Calculated properties

1. Ce5C2Br9 (Pnma, #62): r2SCAN+U hole effective mass along the a axis 4.1 m0, m*_h,∥c 5.0 m0, effective hole mass parallel to b 8.4 m0
2. Fe6Ge2N (P4/mmm, #123): r2SCAN formation energy -0.01 eV atom⁻¹
3. TlCaPuBr6 (P-31c, #163): r2SCAN+rVV10 unsigned on-site spin magnetic moment (Pu, w/ SOC) 4.64 Bohr magnetons, total spin moment M_spin with spin–orbit coupling (SOC) 4.86 μB per formula unit
4. Sr2ZnAs2 (Cmc21, #36): r2SCAN+rVV10 mean Bader charge on strontium atoms 1.41 e, mean Bader charge on zinc atoms 0.35 e, mean Bader charge on arsenic atoms -1.58 e
5. Li4Pa3NpSe8 (R-3m, #166), 237Np Mössbauer effect: r2SCAN chemical isomer shift of neptunium with respect to NpAl2 20 mm/s
6. MgAlVS4 (Imma, #74): r2SCAN magnetic moment per atom 0.00 Bohr magnetons per atom
7. LaZnAsSe (R-3m, #166): r2SCAN+rVV10 hull distance 128 meV atom⁻¹, cohesive energy per atom 4.19 eV atom⁻¹, crystallographic density D_x 5.61 g cm⁻³
8. KSi2O3N (P6322): r2SCAN formation energy -2.40 eV atom⁻¹